First-principles data

| Compound | Case | Theory | Remark | Energy of the reaction-path starting point relative to the neutral site and HF at infinite separation [eV] | ETS relative to neutral site + HF(g) [eV] |
|---|---|---|---|---|---|
| O-vacancy defect near the Hf0.5Zr0.5O2(100) (orthorhombic)/SiO2 (amorphous) interface | 1.8 Å into the amorphous SiO2 from interface 1, total charge 0, reaction: Si-Si + HF → Si-F + H-Si | r2SCAN meta-GGA | one path at one site in one model; an end point may not be fully relaxed; may include a change elsewhere in the stack; not checked against measurements | -0.49 | 1.14 |